| compound | space group | case | method | remark | result |
|---|---|---|---|---|---|
| monoclinic HfO2 | P21/c | Cr dopant on a Hf site (Cr_Hf), overall spin moment 2 μB when the defect charge is 0, 3 μB when it is -1 | DD-r2SCAN | - | mass-weighted displacement ΔQ between the charge states (0/-1) 2.17 amu^½ Å; largest displacement of an atom between the charge states (0/-1) 0.13 Å |
| beta-Si3N4 | P63/m | Ir dopant on a Si site (Ir_Si), overall spin moment 0 μB when the defect charge is -3, 1 μB when it is -4 | DD-r2SCAN | an unsure charge correction | mass-weighted displacement ΔQ between the charge states (-3/-4) 4.35 amu^½ Å; largest displacement of an atom between the charge states (-3/-4) 0.26 Å |
| beta-Ga2O3 | C2/m | Fe on Ga's site, on the Ga site with 6 O neighbours at a mean 2.00 Å, net spin 4 μB at charge +1 and 5 μB at charge 0 | HISS | the spin is unsure | mass-weighted displacement ΔQ between the charge states (+1/0) 2.23 amu^½ Å; largest displacement of an atom between the charge states (+1/0) 0.16 Å |
| diamond cubic Si | - | substitutional Mn atom (Mn_Si), overall spin moment 4 μB when the defect charge is -1, 5 μB when it is -2 | DD-r2SCAN | - | mass-weighted displacement ΔQ between the charge states (-1/-2) 1.49 amu^½ Å; largest displacement of an atom between the charge states (-1/-2) 0.08 Å |
| alpha-quartz SiO2 | P3221 | Bi on Si's site, net spin 0 μB at charge +1 and 1 μB at charge 0 | DFT (r2SCAN) | - | mass-weighted displacement ΔQ between the charge states (+1/0) 5.18 amu^½ Å; largest displacement of an atom between the charge states (+1/0) 0.55 Å |
| 4H-SiC | - | S dopant on a Si site (S_Si), quasi-cubic (k) Si site, total magnetic moment 0 μB for q = 0 and 1 μB for q = -1, metastable configuration for q = 0 | hybrid DFT (HSE06) | - | mass-weighted displacement ΔQ between the charge states (0/-1) 0.84 amu^½ Å; largest displacement of an atom between the charge states (0/-1) 0.11 Å |
| CuAu-I ordered InGaAs2 | P-4m2 | Pt on Ga's site, net spin 0 μB at charge +1 and 1 μB at charge 0 | DFT (r2SCAN) | the spin is unsure | mass-weighted displacement ΔQ between the charge states (+1/0) 1.53 amu^½ Å; largest displacement of an atom between the charge states (+1/0) 0.06 Å |
| InGaZnO4 | P2/m | gallium–oxygen divacancy (V_Ga–V_O), ordered cation arrangement, O site bonded to 2 Ga and 2 Zn at 1.99 Å on average, net magnetization 2 μB (q = +1), 1 μB (q = 0) | DFT (r2SCAN) | one charge is never the lowest (negative U) | mass-weighted displacement ΔQ between the charge states (+1/0) 1.13 amu^½ Å; largest displacement of an atom between the charge states (+1/0) 0.06 Å |
| hydrogen interstitial close to the amorphous HfO2/amorphous In2O3 interface | - | amorphous In2O3 layer, 2.1 Å away from interface 2, bonded to 1 oxygen when the charge is +1 and to 1 indium when it is -1 | hybrid DFT (HSE06) | one site in one model; one charge is only metastable; includes a wider rearrangement of the stack; not converged with the cell's size; its depth differs with its charge; this method missed its lab check; includes rebonding | mass-weighted displacement ΔQ between the charge states (+1/-1) 20.1 amu^½ Å |
| corundum (Al2O3) | - | vacancy on the Al sublattice (V_Al), total spin moment of 2 μB in the +1 charge state and 3 μB in the 0 charge state, with a metastable structure in the 0 charge state | DFT (r2SCAN) | the spin is unsure; one charge would lose its carrier to a band | mass-weighted displacement ΔQ between the charge states (+1/0) 4.73 amu^½ Å; largest displacement of an atom between the charge states (+1/0) 0.90 Å |
| diamond (C) | - | substitutional Fe atom (Fe_C), overall spin moment 1 μB when the defect charge is +1, 0 μB when it is 0 | DFT (r2SCAN) | one charge would lose its carrier to a band | mass-weighted displacement ΔQ between the charge states (+1/0) 0.20 amu^½ Å; largest displacement of an atom between the charge states (+1/0) 0.02 Å |
| zinc-blende GaAs | F-43m | Pt on Ga's site, net spin 0 μB at charge -1 and 1 μB at charge -2 | HISS | the spin is unsure | mass-weighted displacement ΔQ between the charge states (-1/-2) 5.37 amu^½ Å; largest displacement of an atom between the charge states (-1/-2) 0.21 Å |
| O vacancy near the SiO2/GaN interface, polar faces of GaN | - | GaN(000-1)/a-SiO2, N face, interface 2, 4.8 Å into a-SiO2, site coordinated by 2 Si | hybrid DFT (HSE06) | one site in one model; a nearby site is lower; a lower state of another sort isn't counted; this method missed its lab check; includes rebonding | mass-weighted displacement ΔQ between the charge states (+2/0) 13.2 amu^½ Å |
| wurtzite GaN | - | Si dopant on a N site (Si_N), total spin moment of 1 μB in the +2 charge state and 2 μB in the +1 charge state, with a metastable structure in the +2 charge state | hybrid DFT (HSE06) | one charge is never the lowest (negative U); the same atoms are lower as another defect | mass-weighted displacement ΔQ between the charge states (+2/+1) 1.73 amu^½ Å; largest displacement of an atom between the charge states (+2/+1) 0.14 Å |
| zinc-blende GaP | F-43m | Ru on Ga's site, net spin 1 μB at charge 0 and 2 μB at charge -1 | DD-r2SCAN | the spin is unsure | mass-weighted displacement ΔQ between the charge states (0/-1) 2.03 amu^½ Å; largest displacement of an atom between the charge states (0/-1) 0.11 Å |
| monoclinic ZrO2 | - | Rh dopant on a Zr site (Rh_Zr), overall spin moment 3 μB when the defect charge is +2, 2 μB when it is +1 | DFT (r2SCAN) | the same atoms are lower as another defect | mass-weighted displacement ΔQ between the charge states (+2/+1) 1.53 amu^½ Å; largest displacement of an atom between the charge states (+2/+1) 0.15 Å |
| diamond-cubic Ge | - | single vacancy (V_Ge), total spin moment of 1 μB in the -1 charge state and 2 μB in the -2 charge state, with a metastable structure in the -1 charge state | HISS | the spin is unsure | mass-weighted displacement ΔQ between the charge states (-1/-2) 2.91 amu^½ Å; largest displacement of an atom between the charge states (-1/-2) 0.27 Å |
| an O vacancy near the interface of amorphous Al2O3 on amorphous In3GaZn2O8 | - | 1.2 Å into the amorphous Al2O3 from interface 1, at a site bonded to 3 Al | hybrid DFT (HSE06) | one site in one model; one charge is only metastable; not converged with the cell's size; a lower structure may be missing; this method missed its lab check; includes rebonding | mass-weighted displacement ΔQ between the charge states (+2/0) 22.9 amu^½ Å |
| interstitial H near the interface of SiO2 on Si0.75Ge0.25(001) strained to Si | - | 0.4 Å into the amorphous SiO2 from interface 1, bonded to 1 Si at charge +1, bonded to 1 Si at charge -1 | hybrid DFT (HSE06) | one site in one model; includes a wider rearrangement of the stack; this method missed its lab check; includes rebonding | mass-weighted displacement ΔQ between the charge states (+1/-1) 8.4 amu^½ Å |
| interstitial H near the interface of amorphous HfO2 on amorphous InGaZnO4 | - | 1.9 Å into the amorphous InGaZnO4 from interface 1, bonded to 1 O at charge +1, bonded to 1 O at charge -1 | hybrid DFT (HSE06) | one site in one model; one charge is only metastable; the glass itself may hold the carrier; the H stays a proton, with its electrons on the stack's own atoms; its depth differs with its charge; this method missed its lab check; includes rebonding | mass-weighted displacement ΔQ between the charge states (+1/-1) 18.7 amu^½ Å |
| hexagonal La2O3 | P-3m1 | Zr on La's site, net spin 0 μB at charge +1 and 1 μB at charge 0, in a metastable form at charge +1 | DD-r2SCAN | - | mass-weighted displacement ΔQ between the charge states (+1/0) 2.85 amu^½ Å; largest displacement of an atom between the charge states (+1/0) 0.15 Å |
| zincite (ZnO) | - | vacancy on the Zn sublattice (V_Zn), overall spin moment 3 μB when the defect charge is +1, 2 μB when it is 0 | DFT (r2SCAN) | one charge would lose its carrier to a band; depends on the cell's size | mass-weighted displacement ΔQ between the charge states (+1/0) 0.52 amu^½ Å; largest displacement of an atom between the charge states (+1/0) 0.03 Å |
| BN | F-43m | O on N's site, net spin 0 μB at charge +1 and 1 μB at charge 0 | hybrid DFT (HSE06) | one charge is never the lowest (negative U) | mass-weighted displacement ΔQ between the charge states (+1/0) 1.49 amu^½ Å; largest displacement of an atom between the charge states (+1/0) 0.33 Å |
| zinc blende Si0.5Ge0.5 | - | Hg dopant on a Si site (Hg_Si), chemically ordered alloy, total spin moment of 2 μ_B in the 0 charge state and 1 μ_B in the -1 charge state | DD-r2SCAN | the spin is unsure | mass-weighted displacement ΔQ between the charge states (0/-1) 2.16 amu^½ Å; largest displacement of an atom between the charge states (0/-1) 0.09 Å |